{"compound": "bare (10-10) face of hexagonal wurtzite ZnO", "system": "reaction Zn* + 2 Htfac(g) → Zn vacancy holding 2 H + Zn(tfac)2(g) (tfac = trifluoroacetylacetonate) at a top Zn atom (originally bonded to 3 O), 1.34 nm² cell", "method": "RPBE//r2SCAN+rVV10", "remark": "r2SCAN+rVV10 missed its lab check on which materials etch", "energy change of the overall reaction per etched atom [eV]": -0.95}
{"compound": "reaction Al(CH3CH(CH2)CH3)3Cl* + Ti(N(CH3)2)2Cl* → Ti(CH3CH(CH2)CH3)(N(CH3)2)2Cl* + Al(CH3CH(CH2)CH3)2Cl* on Al-terminated γ-TiAl(110)", "method": "rev-vdW-DF2", "remark": "this method puts whole depositions too far uphill", "ΔE_rxn (species adsorbed separately) [eV]": -0.04}
{"compound": "bis(N,N'-diisopropylacetamidinato)manganese adsorbed on α-cristobalite SiO2(101) with 4.9 single silanols per nm²", "system": "coverage 0.61 per nm², intact", "method": "HSE06-D3//r2SCAN+rVV10", "remark": "the same calculation in r2SCAN+rVV10 missed its lab check; at best metastable, as a reacted form is lower in r2SCAN+rVV10", "adsorption energy (negative if bound) [eV]": -1.21}
{"compound": "aqueous conversion of [TiF2(H2O)4]²⁺ (octahedral, singlet) to [TiF2(H2O)5]²⁺ (pentagonal bipyramidal, singlet)", "system": "balanced by liquid water", "method": "r2SCAN-D4/SMD//B3LYP-D4 with no outer waters", "remark": "not checked against measurements", "standard free energy change ΔG° at 25 °C [kJ/mol]": 18.0}
{"compound": "Co-for-Mo substitution in a freestanding 2H-phase MoSe2 monolayer", "method": "HSE06", "remark": "a charge is only barely stable", "q at EF = E_VBM + Eg/2 [e]": 0.00, "upper end of the range of stable charges [e]": 1, "stable charge state, min. [e]": -2}
{"compound": "monoclinic HfO2", "system": "H-Sc pair (H_i–Sc_Hf), net spin 1 μB at charge -1 and 0 μB at charge -2", "method": "HISS + one-dimensional multiphonon theory with HSE06 coupling", "remark": "one charge is never the lowest (negative U); the pair isn't bound at some charges; one vibration describes it poorly; the carrier changes its orbital on the way; from an extrapolated curve; such values missed their lab check badly, and real capture can be far faster", "direct non-radiative multiphonon capture cross-section for electrons at 300 K, defect initially in charge state -1 [cm²]": 4.6e-19}
{"compound": "SiCl2OC(CH3)(CHC(CH3)(O)) adsorbed on Si-terminated MnP-type RhSi(011) (axes b < a < c)", "method": "r2SCAN+rVV10//rev-vdW-DF2", "remark": "the same calculation in rev-vdW-DF2 missed its lab check; some starts fell apart, so it may be short-lived", "formation energy relative to CH4(g), H2O(g), SiH4(g), HCl(g) and H2(g) [eV]": 0.72}
{"compound": "underdense amorphous InGaZnO4 of density 5.24 g/cm³", "system": "O atom (neighbours Ga at 1.85 Å (which has 4 O), Zn at 1.93 Å (4 O), In at 2.17 Å (6 O); 3.27 Å from the defect) at an O vacancy (charge 0; the missing O was bonded to 1 Ga and 2 Zn; nearest metals Ga at 1.6 Å, Zn at 1.7 Å, Zn at 2.1 Å, Zn at 2.9 Å and Ga at 3.0 Å)", "method": "HSE06 on r2SCAN geometries", "remark": "such values missed their lab check; a learned potential made the glass; includes a lasting rearrangement of the glass", "¹⁷O quadrupole coupling C_Q (eQV_zz/h) [MHz]": 4.48, "electric field gradient asymmetry parameter": 0.38}
{"compound": "Σ15 (5-12)[11-2] symmetric tilt grain boundary in rock-salt TiN", "method": "r2SCAN", "remark": "not checked against measurements", "work of separation relative to the crystal's relaxed free surfaces [J m⁻²]": 2.29, "single-crystal cleavage work parallel to the boundary planes [J m⁻²]": 4.90}
{"compound": "H-passivated Si(100)-2×1 with each dimer atom bonded to one H", "system": "B2H6 adsorbed, 1.18 nm² cell, gas at 10 Pa", "method": "transition-state theory on ωB97M-V//r2SCAN+rVV10", "remark": "not checked against measurements", "log10 θeq of the intact molecule at 250 °C, neglecting reactions": -8.3}
{"compound": "amorphous In-Ga-Zn oxide (In:Ga:Zn = 3:1:1)", "system": "O atom (neighbours Ga at 2.01 Å (which has 5 O), In at 2.20 Å (5 O), In at 2.20 Å (5 O), In at 2.27 Å (5 O)), defect-free, quenched sample 3, 1 eV broadening, energy scale calibrated to ZnO's measured peak", "method": "r2SCAN with a full core hole", "remark": "such values missed their lab check; a learned potential made the glass", "leading-edge position of the O K-edge XAS at σ_abs = 0.25 Mb [eV]": 531.74, "centroid energy of the O K-edge absorption spectrum between 528 and 548 eV [eV]": 538.51, "oxygen K-edge absorption peak energy (1st of 3 peaks) [eV]": 533.2, "O K-edge photoabsorption peak location (no. 2 of 3) [eV]": 539.1, "hν at O K-edge XAS peak 3 of 3 [eV]": 544.1}
{"compound": "step HF* + O* → OH* + F* on the (110) facet of Mo", "method": "RPBE//rev-vdW-DF2", "Ea relative to separately adsorbed reactants [eV]": 0.08}
{"compound": "hydroxylated monoclinic ZrO2(-111), with 4.5 bridging OH per nm²", "system": "reaction O-H* + Hf(MeCp)2Me(OMe) → O-Hf(MeCp)2Me* + MeOH (Hf(MeCp)2Me(OMe) = methoxo(methyl)bis(methylcyclopentadienyl)hafnium), 1.33 nm² cell, gas at 10 Pa", "method": "transition-state theory on optB88-vdW//r2SCAN+rVV10", "remark": "r2SCAN+rVV10 missed its lab check on sticking probabilities; a lower path may exist", "decadic logarithm of the reverse reaction rate constant, k in s⁻¹, at 250 °C": 5.3, "decadic logarithm of the reaction probability per incident molecule at 250 °C": 0.0}
{"compound": "polar orthorhombic (Pca21) HfO2 with Mg on 3.12% of the cation sites and compensating vacancies on 1.56% of the O sites", "system": "(111) film at +1% biaxial strain, one quasi-random Hf31MgO63 cell, uniform polarization reversal with the polar and spacer layers swapping roles", "method": "PBEsol", "remark": "not checked against measurements", "total energy change on polarization reversal with the dopant configuration frozen [meV per formula unit]": 15.3, "Psp (half the switching charge along c) [μC/cm2]": 49.1}
{"compound": "an isolated pair of neutral Zn and As atoms", "system": "lowest electronic state found, positive if the As end is positive", "method": "scalar-relativistic r2SCAN", "electric dipole moment at an internuclear distance of 0.25 Å [D]": 3.34, "electric dipole moment at an internuclear distance of 0.3 Å [D]": 2.66, "electric dipole moment at an internuclear distance of 0.35 Å [D]": 0.42, "electric dipole moment at an internuclear distance of 0.4 Å [D]": 0.56, "electric dipole moment at an internuclear distance of 0.45 Å [D]": 2.03, "electric dipole moment at an internuclear distance of 0.5 Å [D]": 2.05}
{"compound": "shorted KNbO3 FeCAP (P4mm phase, (001) orientation) with VO2-terminated SrVO3(001) on both sides", "system": "17 cation planes thick, ending in KO, cubic perovskite SrVO3 strained to fit the film, abrupt single-domain model", "method": "r2SCAN+rVV10", "remark": "not checked against measurements; sensitive to the k-mesh; sensitive to spin; carriers spilled into the film in r2SCAN+rVV10, so barriers and fields reflect a pinned band edge, not the interface", "electric field in the film perpendicular to the interfaces (positive in the polarisation direction) [MV/cm]": -0.7}